First-principles data

Compound & Symmetry & Theory & Average imaginary part of the interband relative permittivity (800–2500 nm) \\
\hline
TiRuPt & Amm2 & r²SCAN & 40 \\
Zr$_{4}$Co$_{4}$Si$_{7}$ & I4/mmm & r²SCAN & 37 \\
La$_{3}$AgAl$_{3}$Sn$_{2}$ & P-62m & r²SCAN & 31 \\
La$_{4}$Cu & I4/m & r²SCAN & 47 \\
CaCuAu$_{4}$ & C2/m & r²SCAN & 41 \\
MgRuAs & Pnma & r²SCAN & 19 \\
Ba$_{3}$Zn$_{2}$In$_{3}$ & Cmcm & r²SCAN & 25 \\
LaPtBN & P4/nmm & r²SCAN & 16 \\
MnFeB$_{2}$ & Pmn2$_{1}$ & r²SCAN & 37 \\
La$_{2}$IrPd & P2$_{1}$/m & r²SCAN & 20 \\
Sr2IrGe2 & C2/m & r²SCAN & 21 \\
Sc$_{2}$Ir$_{5}$ZnSi$_{2}$ & P4/mbm & r²SCAN & 39 \\